DFT results

r2SCAN predicts that Ni5As2 [P63cm] has a Fermi-level DOS projected onto Ni 3d orbitals (per eV per Ni atom) of 0.48, a Fermi-level DOS projected onto As 4s orbitals (per eV per As atom) of 0.040 and a Fermi-level DOS projected onto As 4p orbitals (per eV per As atom) of 0.24.
r2SCAN predicts that PrGeSi [Imma] has a Fermi-level DOS projected onto Pr 5d orbitals (per eV per Pr atom) of 0.43, a Fermi-level DOS projected onto Ge 4s orbitals (per eV per Ge atom) of 0.10, a Fermi-level DOS projected onto Ge 4p orbitals (per eV per Ge atom) of 0.24 and a Fermi-level DOS projected onto Si 3p orbitals (per eV per Si atom) of 0.21.
r2SCAN predicts that gamma-P3N5 has a P 3p PDOS per atom integrated over occupied states of 1.4, an occupied P 3p band center relative to the valence band maximum of -7.22 eV, a N 2p PDOS per atom integrated over occupied states of 4.1 and an occupied N 2p band center relative to the valence band maximum of -4.38 eV.
r2SCAN gives Cu3PSe3S [Cm] a pressure coefficient of the band gap dE_g/dP of 20.1 meV/GPa, a calculated volume deformation potential of the band gap aV of -1.53 eV, a calculated volume deformation potential of the minimum direct band gap of -3.51 eV and an incompressibility K of 76.0 GPa.
r²SCAN+rVV10 gives C4H8CuO6 [P-1] a mean Bader effective charge QB of Cu of 1.21 e, a mean Bader effective charge QB of H of 0.35 e, a mean Bader effective charge QB of C of 0.84 e and a mean Bader effective charge QB of O of -1.23 e.
r²SCAN+rVV10 gives RbLiSnS2 [C2/m] a rubidium electric field gradient (Vzz) of -5.29 ×10²¹ V/m², a (Vxx − Vyy)/Vzz at the Rb site of 0.20, a modulus of the rubidium nuclear quadrupole coupling e²Qq/h of 17.1 MHz, a highest pure quadrupole resonance frequency of rubidium of 8.60 MHz, a lithium electric field gradient (Vzz) of 0.049 ×10²¹ V/m² and a (Vxx − Vyy)/Vzz at the Li site of 0.92.
r2SCAN predicts that SrBePF [P4/nmm] has a band gap Eg neglecting spin-orbit coupling (r2SCAN) of 1.70 eV.
r2SCAN predicts that Cu5AgAu4 [Pmmm] has a formation energy per atom of -0.02 eV/atom.